Computed values

ordered Ga0.25Al0.75N in P-43m by r2SCAN meta-GGA → directionally averaged hole effective mass (harmonic mean) 0.644 m0